Calculated properties

Q: What does rev-vdW-DF2 give for MgSn5O6 (space group P4mm) ((001) in-plane biaxial strain of +1%)?
A: The hole mass (harmonic mean over directions) is 1.431 m_e, the energy relative to the unstrained cell is 1.650 meV/atom and the mean in-plane stress, positive in tension is 1.603 GPa.

Task: estimate the DFT (r2SCAN) result for YInMn2O7 (space group Imma).
Answer: hole mass (harmonic mean over directions) 2.302 m_e and largest spin moment on one atom 2.701 μB

Q: What does N12 give for Sr2CaB2Se6 (space group C2/m)?
A: The hole mass (harmonic mean over directions) is 0.572 m_e.

Task: estimate the rev-vdW-DF2 result for NaHSe (sodium hydrogen selenide) (space group Ama2) (remark: doubtful).
Answer: hole mass (harmonic mean over directions) 1.009 m_e

Task: estimate the GLLB-SC result for Sr2Ca2Sb2S (space group I4/mmm).
Answer: hole mass (harmonic mean over directions) 0.438 m_e

Task: estimate the DFT (r2SCAN) result for CdZrSi2O7 (space group C2).
Answer: hole mass (harmonic mean over directions) 2.154 m_e

Task: estimate the DFT (PBEsol) result for ordered Mg0.6Zn0.4S0.2Te0.8 (space group R3m) (at the lattice parameters of Cd3Zn2STe4).
Answer: hole mass (harmonic mean over directions) 0.310 m_e

Task: estimate the r2SCAN+rVV10 result for C3H6CrN2O6 (space group P2_1/m) (-2.25% biaxial (001) strain at constant perpendicular cell length) (remark: doubtful).
Answer: hole mass (harmonic mean over directions) 4.565 m_e

Q: What does r2SCAN+D3(BJ) give for C14H8Se2 (space group Pbca)?
A: The hole mass (harmonic mean over directions) is 1.556 m_e.

Q: What does r2SCAN+rVV10+SOC give for C5RuSe5 (space group C2/c) (at p = 2 GPa)?
A: The hole mass (harmonic mean over directions) is 0.954 m_e.

Q: What does rVV10 give for C16H4F6P2Se2 (space group P-1) (remark: doubtful: the cell isn't fully relaxed)?
A: The hole mass (harmonic mean over directions) is 2.318 m_e.

Q: What does LDA+U give for ScTiTaO6 (space group P-31c)?
A: The hole mass (harmonic mean over directions) is 1.186 m_e.

Task: estimate the DFT (r2SCAN) result for Sr3Ga2As4 (space group C2/c) ((100) in-plane biaxial strain of +0.8%).
Answer: hole mass (harmonic mean over directions) 0.268 m_e, energy relative to the unstrained cell 0.939 meV/atom and mean in-plane stress, positive in tension 0.759 GPa

Q: What does DFT (PBEsol) give for Ga2SeTe2 (space group Imm2) (remark: doubtful)?
A: The hole mass (harmonic mean over directions) is 0.282 m_e.

Task: estimate the AM05 result for Pb3ZrTiSnO9 (space group Cm) (-1% biaxial strain in the (010) plane).
Answer: hole mass (harmonic mean over directions) 0.692 m_e

Q: What does DFT (PBEsol) give for Mg2Ta2O7 (space group Fd-3m) (remark: doubtful)?
A: The hole mass (harmonic mean over directions) is 1.340 m_e.